| crystal | space group | theory | result |
|---|---|---|---|
| CaTa₂N₄ | Cmcm | DFT (r2SCAN) | formation enthalpy -1.39 eV atom⁻¹ |
| β-dialuminium titanium pentaoxide | Cmcm | DFT (r2SCAN) | optical dielectric constant 3.85; lowest zone-centre optical mode frequency 167 cm-1; maximum phonon frequency ω_max at Γ (with NAC) 957 cm-1; mean wavenumber of the polar vibrational modes 310 cm-1 |
| BaMn2O4 | P21/m | r2SCAN+U, Reuss's bound at 300 K | r2SCAN+U Reuss bulk modulus BR at 300 K 83.3 GPa |
| CdZn₂S₃ | Cc | DFT (r2SCAN) | formation enthalpy -0.91 eV atom⁻¹ |